DFT results

LDA predicts that Hg2Te2SeS3 (space group Cm, #8) (remark: doubtful: it includes the strain energy of another functional's geometry) has an E_mix (ref. HgTeSe2 and HgTeS2, both C2/m) of 5.056 meV/atom.